We ran r²SCAN on an O atom (bonded to 2 In and 2 Zn; 2.51 Å from the defect) at an O vacancy holding two H (charge +2; as one H on metal and a hydroxyl; the missing O was bonded to 1 In and 3 Zn; nearest metals Zn at 1.9 Å, In at 1.9 Å, Zn at 2.0 Å, Zn at 3.1 Å and Zn at 3.2 Å) in low-density amorphous InGaZnO$_4$ (4.75 g/cm³) (remark: such values missed their lab check; a learned potential made the glass) and found that its quadrupole coupling C_Q of ¹⁷O is -2.20 MHz and its field-gradient asymmetry η is 0.38.